Relaxed structures from a DFT study of the aqueous cleavage of the Si-O bond of Si(OSi(OH)3)2(OH)-OSi(OH)3 (a cluster model of SiO2) by H3PO4; 3 further explicit waters

They can include metastable forms and fragments. Learned potentials proposed many of the starting structures.

The reactants' complex (19 H, 20 O, 1 P and 4 Si atoms, singlet), relaxed in B3LYP-D4 in a continuum of water:
44
pbc="F F F"
O -2.589 -1.432 0.037
Si -2.251 -1.559 1.64
O -1.316 -2.87 1.84
O -3.585 -1.675 2.57
O -1.525 -0.189 2.149
Si -0.396 0.923 1.797
O -0.533 2.205 2.792
O 1.076 0.314 2.057
Si 2.579 -0.13 1.61
O 2.646 -1.717 1.298
O 3.638 0.238 2.8
O 3.045 0.711 0.289
O -0.567 1.345 0.247
Si -0.584 2.026 -1.214
O -0.068 0.946 -2.334
O -2.153 2.442 -1.481
O 0.342 3.349 -1.313
O 0.002 -4.104 -2.146
P 0.403 -2.725 -1.472
O 1.611 -2.309 -2.319
O -0.751 -1.689 -1.78
O 0.624 -2.865 0.001
O -4.065 0.626 -0.616
O 2.583 3.359 0.205
O 2.495 -0.024 -2.253
H -3.172 -0.66 -0.255
H -0.569 -2.97 1.194
H -4.157 -2.452 2.477
H -1.372 2.689 2.831
H 1.9 -2.147 0.801
H 3.502 -0.134 3.685
H 2.92 1.696 0.281
H -0.38 0.017 -2.241
H -2.396 2.841 -2.331
H 1.187 3.387 -0.798
H -0.649 -4.63 -1.649
H 2.016 -1.293 -2.255
H -1.482 -1.615 -1.076
H -3.457 1.313 -0.971
H -4.704 0.452 -1.324
H 3.329 3.881 -0.135
H 2.389 3.731 1.082
H 2.766 0.204 -1.327
H 1.669 0.495 -2.394

The products' complex (19 H, 20 O, 1 P and 4 Si atoms, singlet), relaxed in B3LYP-D4 in a continuum of water:
44
pbc="F F F"
O 2.295 -1.008 -1.365
Si 2.051 0.254 -2.359
O 2.713 1.501 -1.518
O 2.676 0.098 -3.851
O 0.462 0.51 -2.606
Si -1.02 0.31 -2.002
O -2.035 -0.324 -3.094
O -1.677 1.693 -1.503
Si -2.139 2.526 -0.168
O -2.829 1.43 0.84
O -0.889 3.3 0.511
O -3.177 3.708 -0.593
O 0.176 0.175 2.633
Si 1.582 0.635 1.938
O 2.369 -0.649 1.304
O 2.476 1.364 3.095
O 1.287 1.758 0.786
O -1.042 -1.979 1.421
P -1.721 -1.776 0.026
O -1.807 -3.006 -0.794
O -0.846 -0.663 -0.679
O -3.108 -1.115 0.309
O 1.155 -3.198 1.369
O -2.107 1.533 3.35
O 0.973 -3.32 -1.42
H 1.787 -1.863 -1.467
H 2.893 2.341 -1.968
H 3.628 -0.053 -3.959
H -1.757 -1.077 -3.637
H -3.067 -0.132 0.559
H -0.057 2.779 0.649
H -4.082 3.476 -0.851
H 2.397 -0.768 0.319
H 2.65 0.896 3.925
H 1.87 1.811 -0.007
H -0.327 -0.562 2.215
H -0.009 -3.311 -1.407
H -2.619 1.51 1.825
H -0.157 -2.553 1.415
H 1.728 -2.41 1.496
H -1.956 2.436 3.669
H -1.211 1.145 3.224
H 1.241 -3.407 0.411
H 1.234 -4.015 -2.043

An intermediate (19 H, 20 O, 1 P and 4 Si atoms, singlet), relaxed in B3LYP-D4 in a continuum of water:
44
pbc="F F F"
O -0.638 2.754 -3.488
Si -0.141 1.398 -2.724
O 1.467 1.252 -2.907
O -0.962 0.155 -3.453
O -0.635 1.312 -1.204
Si -0.594 1.065 0.43
O -0.936 2.214 1.603
O -2.216 0.451 0.466
Si -3.091 -0.58 -0.403
O -2.377 -2.073 -0.452
O -4.557 -0.635 0.333
O -3.347 -0.164 -1.965
O 0.114 -0.349 0.948
Si 0.132 -1.523 2.043
O -1.201 -2.49 2.001
O 1.382 -2.476 1.538
O 0.297 -0.973 3.56
O 1.091 1.886 0.423
P 2.518 1.38 0.377
O 2.858 0.404 -0.715
O 2.915 0.762 1.773
O 3.354 2.723 0.196
O 2.024 -2.006 -0.965
O 1.068 1.627 3.511
O -0.189 -2.23 -2.162
H -0.117 3.565 -3.385
H 2.016 0.89 -2.17
H -0.963 0.087 -4.421
H -1.851 2.152 1.915
H -2.017 -2.384 0.409
H -5.238 -1.212 -0.042
H -2.572 -0.103 -2.562
H -1.893 -2.359 2.668
H 1.524 -3.347 1.938
H 0.605 -0.04 3.683
H 4.313 2.596 0.089
H 1.836 -2.293 -0.021
H 2.364 1.131 2.522
H 1.109 -2.048 -1.474
H 2.334 -1.034 -0.889
H 1.197 2.203 4.28
H 0.357 2.033 2.963
H -0.402 -1.47 -2.745
H -0.94 -2.25 -1.522

An intermediate (19 H, 20 O, 1 P and 4 Si atoms, singlet), relaxed in B3LYP-D4 in a continuum of water:
44
pbc="F F F"
O 3.376 -0.476 -0.806
Si 2.666 -1.13 0.484
O 3.52 -0.83 1.851
O 2.545 -2.756 0.219
O 1.221 -0.47 0.786
Si -0.401 -0.607 0.99
O -1.028 -1.265 2.359
O -1.375 0.286 0.028
Si -1.417 1.395 -1.147
O 0.054 2.094 -1.336
O -2.483 2.517 -0.625
O -1.938 0.689 -2.53
O -0.214 1.053 2.101
Si 1.131 2.028 2.304
O 1.641 2.581 0.868
O 2.291 1.261 3.134
O 0.652 3.317 3.187
O 0.602 -3.658 -1.481
P -0.481 -2.513 -1.426
O -1.791 -3.283 -1.799
O -0.571 -2.084 0.058
O -0.195 -1.386 -2.368
O 1.711 0.446 -2.655
O -2.468 2.311 2.221
O -3.74 -1.612 -2.247
H 2.82 -0.097 -1.542
H 4.48 -0.965 1.888
H 2.422 -3.335 0.988
H -1.333 -2.179 2.253
H 0.718 1.6 -1.891
H -2.615 3.346 -1.109
H -1.375 -0.096 -2.746
H 1.079 2.45 0.068
H 2.79 0.512 2.734
H 0.434 3.194 4.123
H 1.401 -3.443 -0.929
H -2.581 -2.663 -1.978
H -3.209 1.763 2.522
H 2.004 0.599 -3.566
H 1.077 -0.318 -2.679
H -2.645 2.487 1.273
H -1.116 1.515 2.225
H -3.321 -0.73 -2.317
H -4.34 -1.548 -1.487

A reactant or product on its own (9 H, 13 O, 1 P and 3 Si atoms, singlet), relaxed in B3LYP-D4 in a continuum of water:
26
pbc="F F F"
O 2.43 -0.112 -1.117
P 2.488 -0.392 0.334
O 3.765 -1.236 0.683
O 2.573 0.862 1.263
O 1.266 -1.247 0.84
Si -0.387 -1.249 0.875
O -0.892 -2.452 1.823
O -0.88 0.133 1.543
Si -1.133 1.736 1.388
O 0.395 2.34 1.258
O -2.071 2.063 0.11
O -1.792 2.375 2.726
O -0.923 -1.383 -0.639
Si -0.911 -0.901 -2.197
O -1.481 0.64 -2.136
O -1.956 -1.768 -3.092
O 0.577 -1.02 -2.827
H 1.327 -0.705 -2.257
H 1.774 1.475 1.264
H -0.735 -3.376 1.576
H 0.54 3.289 1.12
H -1.901 1.586 -0.739
H -2.746 2.298 2.884
H -1.495 1.179 -2.943
H -1.726 -2.669 -3.365
H 3.893 -1.466 1.621
